A (101) slab of CeRhSi$_3$ [I4mm, no. 107] (outermost layer half a plane of Ce, subsurface Si) was studied in r²SCAN, where its mean surface energy equals 1.45 J/m² and its mean tensile surface stress averaged over directions equals 1.6 N/m.
The (0001) surface of C14 HfAl2 [P63/mmc] (ending in Hf over Al and, on the other side, ending in 3 Al over Hf) was studied in r²SCAN, where its mean surface energy equals 1.70 J/m² and its mean tensile surface stress averaged over directions equals 1.7 N/m.